crystal & system & functional & remark & core-level Ta 4f7/2 binding-energy shift (relative to the substrate's own line) [eV] \\
\hline
bare cubic TaN(100), distorted & surface Ta atom (bonded to 5 N, and to C of the adsorbate; 0.4 Å below the adsorbate-free surface's top heavy atom; one of 2 alike) beside reacted CF3 (split into CF2 (on Ta) and F (on Ta)), coverage 0.65 per nm² & PBEsol ΔSCF on r2SCAN+rVV10 geometries & its lab check passed, but had no case like this; the thin slab distorts; the surface is metastable, as it has a lower form; the slab is probably too thin, so it may be 0.4 eV off; other products may be lower & -0.54 \\